First-principles data

1. InGaZnO<sub>4</sub> (amorphous, quench rate = 270 K/ps), O atom (bonded to 3 Ga at 1.80 to 1.99 Å), quenched sample no. 4, free of defects: r²SCAN with semicore states (remark: such values missed their lab check; a learned potential made the glass) quadrupole coupling C_Q of ¹⁷O 4.46 MHz